Computed values

[r²SCAN] La4PdAgAu2 (space group R-3m): hyperbolic bandwidth = 0.00 eV, mean interband ε″ (800–2500 nm) = 23
[r²SCAN] Ti2Ni (space group I4/mcm, no. 140): hyperbolic bandwidth = 0.00 eV, mean interband ε″ (800–2500 nm) = 52
[r²SCAN] CaPt2Si2 (space group I4/mmm): hyperbolic bandwidth = 0.00 eV, mean interband ε″ (800–2500 nm) = 29
[r²SCAN] HfTi2C (space group Cmmm): hyperbolic bandwidth = 0.00 eV, mean interband ε″ (800–2500 nm) = 25
[r²SCAN] Ba5MgZn4 (space group P4/mmm): hyperbolic bandwidth = 0.00 eV, mean interband ε″ (800–2500 nm) = 23
[r²SCAN] CaNiZn11 (space group C2/m, no. 12): hyperbolic bandwidth = 0.00 eV, mean interband ε″ (800–2500 nm) = 53
[r²SCAN] YSc2ZrN4 (space group P2/m, no. 10): hyperbolic bandwidth = 0.00 eV, mean interband ε″ (800–2500 nm) = 0.78
[r²SCAN] Fe3Ni (space group P4/mmm, no. 123): hyperbolic bandwidth = 0.00 eV, mean interband ε″ (800–2500 nm) = 27
[r²SCAN] orthorhombic HoPdAl: hyperbolic bandwidth = 0.00 eV, mean interband ε″ (800–2500 nm) = 36
[r2SCAN+rVV10] SrLaTeSe (space group R3m, no. 160): hyperbolic bandwidth = 0.00 eV, mean interband ε″ (800–2500 nm) = 4.3
[r²SCAN] La4IrPd (space group P2_1/m, no. 11): hyperbolic bandwidth = 0.00 eV, mean interband ε″ (800–2500 nm) = 44
[r²SCAN] Sr3Pd8Bi (space group R3m, no. 160): hyperbolic bandwidth = 0.00 eV, mean interband ε″ (800–2500 nm) = 32
[r²SCAN] Sr2RhPt3Sb4 (space group P-4m2, no. 115): hyperbolic bandwidth = 0.00 eV, mean interband ε″ (800–2500 nm) = 28
[r2SCAN+rVV10] BaBi2Sb (space group C2/m, no. 12): hyperbolic bandwidth = 0.14 eV, mean interband ε″ (800–2500 nm) = 29
[r²SCAN] Y3Cu3Zn8 (space group Immm, no. 71): hyperbolic bandwidth = 0.00 eV, mean interband ε″ (800–2500 nm) = 50
[r2SCAN+rVV10] Au3Bi5Sb (space group P31m, no. 157): hyperbolic bandwidth = 0.00 eV, mean interband ε″ (800–2500 nm) = 68
[r²SCAN] LaIn6Bi (space group Cmmm, no. 65): hyperbolic bandwidth = 0.00 eV, mean interband ε″ (800–2500 nm) = 68
[r²SCAN] La3Ga4Si4 (space group C2/m): hyperbolic bandwidth = 0.00 eV, mean interband ε″ (800–2500 nm) = 39
[r²SCAN] Mg3Rh5Si2 (space group P4/mbm, no. 127): hyperbolic bandwidth = 0.00 eV, mean interband ε″ (800–2500 nm) = 35
[r²SCAN] Ni2GaAs (space group P2_1/c, no. 14): hyperbolic bandwidth = 0.00 eV, mean interband ε″ (800–2500 nm) = 34
[r²SCAN] SrPdCuGa2 (space group I-4m2, no. 119): hyperbolic bandwidth = 0.00 eV, mean interband ε″ (800–2500 nm) = 31
[r2SCAN+rVV10] Ba2Ca2Sb2F (space group I4/mmm, no. 139): hyperbolic bandwidth = 0.00 eV, mean interband ε″ (800–2500 nm) = 2.9
[r²SCAN] Zn3Al (space group P4/mmm, no. 123): hyperbolic bandwidth = 0.00 eV, mean interband ε″ (800–2500 nm) = 23
[r²SCAN] Co2Si-type Ni2Ge: hyperbolic bandwidth = 0.00 eV, mean interband ε″ (800–2500 nm) = 35